With PBEsol on HSE06 geometries, we obtain for the (Va_N–Be_Al) defect complex in AlN (charge -1, spin 1/2, about Cs symmetry, nucleus: N with 4 Al at 1.87 to 1.92 Å, 3.66 Å from the atom with the most spin, mean of 2 alike) a ¹⁴N Fermi contact hyperfine constant of 2.53 MHz, a nitrogen-14 anisotropic hyperfine parameter (A∥ − a)/2 of 0.46 MHz and a site spin magnetisation (Voronoi-cell integration) of 0.012 electrons. Calculations on the (N_O–F_O) defect complex in polar orthorhombic HfO₂ in No. 29 (charge -1, spin 1/2, on the O site with 3 Hf at a mean 2.10 Å and the O site with 4 Hf at a mean 2.18 Å, about C1 symmetry, nucleus: N with 4 Hf at 2.09 to 2.20 Å, part of the defect, 4.64 Å from the atom with the most spin) with PBEsol on HSE06 geometries (remark: this charge is never the stable one; the electron may be partly the host's own) yield a ¹⁴N Fermi contact hyperfine constant of -0.04 MHz, a nitrogen-14 anisotropic hyperfine parameter (A∥ − a)/2 of 0.03 MHz, an e²Qq/h (¹⁴N) of 0.65 MHz and a site spin magnetisation (Voronoi-cell integration) of 0.000 electrons. With PBEsol on HSE06 geometries, we obtain for the (Gaᵢ–B_Ga) defect complex in GaN (charge 0, spin 1/2, about Cs symmetry, nucleus: N with 1 B at 1.32 Å and 2 Ga at 1.88 Å, with the most spin) a ¹⁴N Fermi contact hyperfine constant of 9.36 MHz, a nitrogen-14 anisotropic hyperfine parameter (A∥ − a)/2 of 15.1 MHz and a site spin magnetisation (Voronoi-cell integration) of 0.285 electrons. Calculations on the (N_O–N_O) defect complex in monoclinic ZrO₂ (charge +3, spin 1/2, on the O site with 3 Zr at a mean 2.09 Å and the O site with 3 Zr at a mean 2.09 Å, about C1 symmetry, nucleus: N with 1 N at 1.18 Å and 3 Zr at 2.36 to 2.86 Å, part of the defect and with the most spin, mean of 2 alike) with PBEsol on HSE06 geometries yield a ¹⁴N Fermi contact hyperfine constant of 2.33 MHz, a nitrogen-14 anisotropic hyperfine parameter (A∥ − a)/2 of 18.5 MHz, an e²Qq/h (¹⁴N) of 3.60 MHz and a site spin magnetisation (Voronoi-cell integration) of 0.356 electrons. With PBEsol on HSE06 geometries, we obtain for the (Va_B–C_B) defect complex in BN in No. 216 (charge +1, spin 3/2, about Cs symmetry, nucleus: N with 3 B at 1.53 Å, with the most spin) a ¹⁴N Fermi contact hyperfine constant of 10.9 MHz, a nitrogen-14 anisotropic hyperfine parameter (A∥ − a)/2 of 10.0 MHz, an e²Qq/h (¹⁴N) of 1.92 MHz and a site spin magnetisation (Voronoi-cell integration) of 0.585 electrons. With DD-PBE0 on HSE06 geometries, we obtain for the (Va_Y–N_O) defect complex in bixbyite Y₂O₃ (charge -1, spin 1/2, on the Y site with 6 O at a mean 2.28 Å, about C1 symmetry, nucleus: N with 1 O at 1.38 Å and 2 Y at 2.41 to 2.55 Å, part of the defect and with the most spin) (remark: this charge is never the stable one) a ¹⁴N Fermi contact hyperfine constant of 30.3 MHz, a nitrogen-14 anisotropic hyperfine parameter (A∥ − a)/2 of 35.6 MHz, an e²Qq/h (¹⁴N) of -7.04 MHz and a site spin magnetisation (Voronoi-cell integration) of 0.734 electrons. Calculations on the (Sc_Hf–N_O) defect complex in HfZrO₄ in No. 7 (polar orthorhombic phase, Hf and Zr in alternate (001) planes, charge +3, spin 1/2, on the O site with 2 Hf and 1 Zr at a mean 2.11 Å, about C1 symmetry, nucleus: N with 2 O at 1.34 to 1.35 Å, 1 Sc at 2.29 Å and 1 Hf at 2.30 Å, part of the defect and with the most spin) with PBEsol on HSE06 geometries yield a ¹⁴N Fermi contact hyperfine constant of 17.1 MHz, a nitrogen-14 anisotropic hyperfine parameter (A∥ − a)/2 of 29.7 MHz, an e²Qq/h (¹⁴N) of 4.51 MHz and a site spin magnetisation (Voronoi-cell integration) of 0.498 electrons. Calculations on Agᵢ in beta-Si₃N₄ in No. 176 (charge 0, spin 1/2, about C3h symmetry, nucleus: N with 3 Si at 1.73 to 1.74 Å, 5.98 Å from the atom with the most spin, mean of 6 alike) with PBEsol on HSE06 geometries yield a ¹⁴N Fermi contact hyperfine constant of 1.56 MHz, a nitrogen-14 anisotropic hyperfine parameter (A∥ − a)/2 of 0.07 MHz, an e²Qq/h (¹⁴N) of -2.20 MHz and a site spin magnetisation (Voronoi-cell integration) of 0.003 electrons. With r²SCAN on HSE06 geometries, we obtain for the (N_O–Al_In) defect complex in cubic In₂O₃ (charge +2, spin 1/2, on the In site with 6 O at a mean 2.19 Å, about C1 symmetry, nucleus: N with 1 O at 1.37 Å, 1 Al at 1.91 Å and 1 In at 2.53 Å, part of the defect and with the most spin) (remark: in a test radical the isotropic part was over 25% off the all-electron value) a ¹⁴N Fermi contact hyperfine constant of 51.4 MHz and a nitrogen-14 anisotropic hyperfine parameter (A∥ − a)/2 of 36.0 MHz. Calculations on the (N_C–As_C) defect complex in diamond (C) (charge +1, spin 1/2, about Cs symmetry, nucleus: N with 2 C at 1.44 Å and 1 As at 1.71 Å, part of the defect, 2.05 Å from the atom with the most spin) with HSE yield a ¹⁴N Fermi contact hyperfine constant of 99.3 MHz, a nitrogen-14 anisotropic hyperfine parameter (A∥ − a)/2 of 9.25 MHz, an e²Qq/h (¹⁴N) of -5.06 MHz, a η_Q of 0.15, a site spin magnetisation (Voronoi-cell integration) of 0.166 electrons and an integrated s spin density inside the atomic PAW sphere of 0.031 electrons. Calculations on the (Nᵢ–Ti_Si) defect complex in 4H-SiC (4H polytype, charge 0, spin 1/2, on the quasi-cubic site of Si, about Cs symmetry, nucleus: N with 1 C at 1.34 Å, 1 Si at 1.67 Å and 1 Ti at 1.92 Å, part of the defect and with the most spin) with DD-PBE0 on HSE06 geometries yield a ¹⁴N Fermi contact hyperfine constant of 16.8 MHz, a nitrogen-14 anisotropic hyperfine parameter (A∥ − a)/2 of 25.5 MHz and a site spin magnetisation (Voronoi-cell integration) of 0.466 electrons. Calculations on the (Si_Al–N_O) defect complex in α-Al₂O₃ (charge -1, spin 1/2, about C1 symmetry, nucleus: N with 1 Si at 1.68 Å and 3 Al at 1.85 to 1.96 Å, part of the defect, 1.68 Å from the atom with the most spin) with r²SCAN on HSE06 geometries (remark: this charge is never the stable one; in a test radical the isotropic part was over 25% off the all-electron value) yield a ¹⁴N Fermi contact hyperfine constant of 20.9 MHz and a nitrogen-14 anisotropic hyperfine parameter (A∥ − a)/2 of 2.38 MHz.